Simulation summary

CdFeO₄ (P2/c)
functional: HSE06
calculated bandgap energy: 1.3 eV

NdIrSi₃ (I4mm)
functional: r²SCAN
ratio of the two largest principal plasma energies (smaller/larger): 1
solar absorptance αs (flat surface): 44 %
daylight transmittance at a film thickness of 200 nm: 0.00 %
LSPR quality factor −ε′/ε″ (λ = 555 nm): 0.00
reflectivity R(λ = 555 nm): 53 %
ΔR between polarizations at 555 nm: 15 points

chalcopyrite-type NaPN₂
functional: r²SCAN
ΔHf: -0.8 eV/atom

PbGa2O4 (Ama2), temperature: 300
functional: Boltzmann equation in the hybrid HSE06
average κL at room temperature (HSE06, BTE): 0.987 W/m·K
smallest eigenvalue of κ_lat (HSE06, phonon BTE, T = 300 K): 0.85 W/m·K
ratio of κL along the most conductive direction to that along the least conductive at room temperature (Boltzmann transport, HSE06): 1.31
mean frequency-normalised phonon linewidth at room temperature from HSE06 Boltzmann transport: 5.78 %
HSE06 BTE fraction of phonon thermal conductivity arising from intermode tunneling at room temperature: 32.92 %